First-principles data

amorphous Ge25Sb20Se33Te22 by r²SCAN (remark: a learned potential made the glass) → dielectric constant κ (static) 25.2
a-Si₀.₇₂La₀.₂₈O₁.₀₂₉N₀.₅₅₄ by r2SCAN+rVV10 (remark: a learned potential made the glass) → mass density 3.966 g/cc, Young modulus 102 GPa, ⟨CN_cation⟩ 4.81, avg. bond length 2.034 angstrom, E_form -2.51 eV per atom